First-principles data

When the (010) surface plane of orthorhombic Al3La3Si (Imm2) (11.0 Å film) is calculated with DFT-PBEsol, the vacuum work function is 3.3 eV.
We ran vdW-DF2 on a neutral Ca-on-Sn antisite (CaSn) in tetragonal SnZnCa2 (P4/mmm) (32-atom cell, from the pure elements) (remark: doubtful: it includes the strain energy of another functional's geometry) and found that its defect formation energy is 1.7 eV.
When the (001) surface plane of monoclinic potassium tetraiodoaurate (P21/c) (20.3 Å film) is calculated with DFT-r2SCAN, the surface energy per unit area is 0.1 J/m².
We ran DFT-PBEsol on HfV5Nb2Co4 (I4/mmm) and found that its near-Fermi-level density of states (DOS, window half-width ≈ 0.4 eV) is 1.209 states/eV per atom, its spin polarization P close to the Fermi level is 20.17 %, its largest single-site spin moment (m_max) is 1.399 Bohr magnetons and its excess enthalpy over a mechanical mixture of P4/mmm V3NbCo2 and P4/mmm Hf3NbCo2 is 1.076 meV/atom.